Calculated properties

| Compound | Space group | Case | Method | Remark | Result |
|---|---|---|---|---|---|
| CuAu-I ordered In0.5Ga0.5As | - | defect pair of a hydrogen interstitial and a hydrogen interstitial (H_i–H_i), In and Ga in alternate (001) planes (the real alloy is mostly random), charge 0, Cs symmetry, local vibrational mode: the highest of 4, mainly a stretch of H-H | DFT (r2SCAN) | - | harmonic frequency 4192 1/cm; harmonic frequency calculated in the 64-atom host supercell with one k-point 4157 1/cm; harmonic vibrational frequency of the doubly deuterated defect (both H → D) 2965 1/cm |
| 4H-SiC | #186 | defect pair of scandium substituting for silicon and an oxygen interstitial (Sc_Si–O_i), 4H polytype, charge +1, C1 but nearly Cs symmetry, local vibrational mode: the 2nd highest of 2, mostly of atoms other than the defect's O | DFT (r2SCAN) | the ground state's spin is unsure; may lie within the host's longitudinal optical band | harmonic frequency 968 1/cm |
| α-cristobalite SiO2(101) with 4.9 single silanols per nm² | - | band of the bend of CH bonded to two C and O (mixed with the umbrella of CH3 bonded to C; 2 modes per cell) at the reacting site after the step O-SiMe3* + AlMe2(OiPr) → O-AlMe(OiPr)* + SiMe4 (earlier: SiMe3(NMe2) binds at O-H and loses NMe2 as HNMe2), 1.6 nm² cell | rev-vdW-DF2 | such values missed their lab check in r2SCAN+rVV10; the product may have lower forms | intensity-weighted band centre (harmonic) 1331 1/cm |
| OH–Si(111) with one OH on every atop site | - | band of the antisymmetric deformation of CH3 bonded to Si (6 modes per cell) at the reacting site after the step O-H* + SiMe3(NMe2) → O-SiMe3* + HNMe2, A_cell = 1.2 nm² | DFT-PBEsol | an idealized termination; the product may have lower forms | intensity-weighted band centre (harmonic) 1398 1/cm |